an O vacancy near the interface of amorphous HfO2 on amorphous Al2O3 (1.7 Å into the amorphous HfO2 from interface 2, at a site bonded to 1 Al + 2 Hf) was studied in HISS (remark: one site in one model; the glass itself may hold the carrier; includes a wider rearrangement of the stack; the carrier is trapped on other atoms nearby; not converged with the cell's size; the same calculation in HSE06 missed its lab check), where its transition level above valence band of amorphous HfO2 (+1/0) equals 5.58 eV. O vacancy with added F near the amorphous HfO2/amorphous SiO2 interface (0.3 Å into the amorphous HfO2 from interface 1) was studied in r²SCAN (remark: one site in one model; its depth differs with its charge; the same calculation in HSE06 missed its lab check), where its transition level above valence band of amorphous HfO2 (+1/-1) equals 2.88 eV.